DFT results

According to DFT (PBEsol), Ta4CrFe3 [I4/mmm] (I4/mmm order with 50% unlike pairs) has a density ρ of 14.07 g/cm³, a mean NN distance of 2.621 angstrom, a length of lattice vector a of 4.282 angstrom and a length of lattice vector c of 24.29 angstrom.

At the DFT (r2SCAN) level, MoRu2Ni [P4/mmm] shows a density ρ of 11.16 g/cm³, a mean NN distance of 2.640 angstrom, a length of lattice vector a of 3.810 angstrom, a length of lattice vector c of 3.656 angstrom and a mean Mo-site bond distance (CN = 12) of 2.658 angstrom.

According to DFT (r2SCAN), PbSn2HgTe4 [Cmmm] has a density ρ of 7.536 g/cm³ and a mean NN distance of 3.140 angstrom.

At the hybrid DFT (HSE06) level, CsGeBiI6 [P-31c] shows a density ρ of 4.179 g/cm³, a mean NN distance of 3.124 angstrom, a length of lattice vector a of 7.844 angstrom and a length of lattice vector c of 17.54 angstrom.

At the DFT (r2SCAN) level, IrGe [P6_3mc] shows a density ρ of 10.63 g/cm³, a mean NN distance of 2.375 angstrom, a length of lattice vector a of 3.875 angstrom, a length of lattice vector c of 6.364 angstrom and a minimum pair distance r_min around Ir sites of 2.375 angstrom.

According to DFT (PBEsol), Al5Sn2 [C2/m] has a density ρ of 4.471 g/cm³, a mean NN distance of 2.850 angstrom, a length of lattice vector a of 10.21 angstrom, a b-axis lattice constant of 3.985 angstrom, a length of lattice vector c of 7.162 angstrom and a conventional unit-cell parameter β of 108.4 deg.

According to DFT (r2SCAN), Sc2Rh4ZnAl [R-3m] has a density ρ of 8.342 g/cm³, a mean NN distance of 2.653 angstrom, a length of lattice vector a of 4.372 angstrom, a length of lattice vector c of 21.43 angstrom and a mean Al-site bond distance (CN = 8) of 2.657 angstrom.

According to DFT (PBEsol), DyGaH4F2 [I4/mmm] has a density ρ of 3.761 g/cm³, a mean NN distance of 1.824 angstrom, a length of lattice vector a of 5.384 angstrom, a length of lattice vector c of 8.356 angstrom and a mean Dy-site bond distance (CN = 6) of 2.130 angstrom.

According to DFT (r2SCAN), AgCuHgGeTe4 [Ama2] has a density ρ of 6.475 g/cm³, a mean NN distance of 2.618 angstrom, a length of lattice vector a of 9.221 angstrom, a b-axis lattice constant of 8.831 angstrom, a length of lattice vector c of 12.03 angstrom and a mean Te-site bond distance (CN = 4) of 2.716 angstrom.

According to DFT (PBEsol), Mn3Si [Fm-3m] (+1% biaxial strain in the (001) plane) (remark: doubtful) has a density ρ of 7.365 g/cm³, a mean NN distance of 2.417 angstrom, a minimum distance from Si to its nearest neighbors of 2.417 angstrom, a longest Si–X distance (X = first-shell neighbor) of 2.417 angstrom and a strain along the (001) plane normal of -1.087 %. Experimentally, unstrained Mn3Si (low temperature form, Fm-3m) has a density of 6.71 g/cm³ (pycnometry).

At the DFT (r2SCAN) level, ordered Cs0.5K0.5NaTe [I-4m2] shows a density ρ of 3.444 g/cm³, a mean NN distance of 3.325 angstrom, a length of lattice vector a of 10.40 angstrom and a length of lattice vector c of 16.88 angstrom.

According to DFT (r2SCAN), Ti3Nb2VGeSi2 [Amm2] has a density ρ of 6.002 g/cm³, a mean NN distance of 2.566 angstrom, a length of lattice vector a of 3.495 angstrom, a b-axis lattice constant of 11.81 angstrom, a length of lattice vector c of 6.826 angstrom and a mean V-site bond distance (CN = 11) of 2.842 angstrom.

At the DFT (r2SCAN) level, HfTa2Ir3Zn6 [Cmm2] shows a density ρ of 13.74 g/cm³, a mean NN distance of 2.627 angstrom, a length of lattice vector a of 4.268 angstrom, a b-axis lattice constant of 12.84 angstrom, a length of lattice vector c of 6.658 angstrom and a mean Ir-site bond distance (CN = 13) of 2.819 angstrom.

At the DFT (PBEsol) level, MnSe [P6_3/mmc] (remark: doubtful) shows a density ρ of 6.293 g/cm³, a mean NN distance of 2.605 angstrom, a length of lattice vector c of 6.035 angstrom and a mean Se-site bond distance (CN = 6) of 2.605 angstrom. Experimentally, MnSe (P63/mmc) has a = 3.87, c = 6.3 Å (NiAs type, powder, 4.2 K, neutron diffraction). Experimentally, MnSe (cubic, Fm-3m) has a density of 5.45 g/cm³ (298 K).

According to DFT (r2SCAN), Y2S3 [Ia-3] has a density ρ of 3.551 g/cm³, a mean NN distance of 2.734 angstrom, a length of lattice vector a of 12.70 angstrom and a mean S-site bond distance (CN = 4) of 2.743 angstrom. Experiment gives Y2S3 (δ, P21/m) a density of 3.87 g/cm³.

At the r2SCAN+rVV10 level, SnTiPt2Se8 [P2/m] shows a density ρ of 7.043 g/cm³, a mean NN distance of 2.543 angstrom, a length of lattice vector a of 6.376 angstrom, a b-axis lattice constant of 3.700 angstrom, a length of lattice vector c of 11.88 angstrom and a conventional unit-cell parameter β of 91.05 deg.